DFT results

DFT-PBE gives AuHgGe8 (C222) a formation energy per atom of 0.23 eV per atom. SevenNet-0 (machine-learned potential) predicts that MgZn2O3 (P3m1) has a formation energy per atom of -1.87 eV per atom. AM05 predicts that NiV2 (Fm-3m) has a formation energy per atom of 0.56 eV per atom. WC predicts that ZrGe3O8 (C222) (remark: doubtful: it includes the strain energy of another functional's geometry) has a formation energy per atom of -2.02 eV per atom. DFT (LDA) gives gamma-CuI a formation energy per atom of -0.33 eV per atom. When it is measured, the formation enthalpy is -16.4 kcal/mol, or -0.356 eV/atom (298 K). DFT-PBEsol predicts that Y2AlP3 (P-6m2) has a formation energy per atom of -1.01 eV per atom. PET-OMAD-S+D3(BJ) (machine-learned potential) predicts that BiSbS3 (C2/m) has a formation energy per atom of -0.43 eV per atom. PET-OMat-S (machine-learned potential) gives InAuP2 (P-4m2) a formation energy per atom of 0.05 eV per atom. MACE-MPA-0 (machine-learned potential) predicts that Fe2Co4InAl (R-3m) has a formation energy per atom of -0.13 eV per atom. SevenNet-l3i5 (machine-learned potential) predicts that Ti3SiO8 (C2) has a formation energy per atom of -2.96 eV per atom. DFT-PBE gives MgZnSSe (R3m) a formation energy per atom of -1.05 eV per atom. MACE-MPA-0 (machine-learned potential) gives SrAl2TiO6 (P4/mmm) a formation energy per atom of -2.75 eV per atom.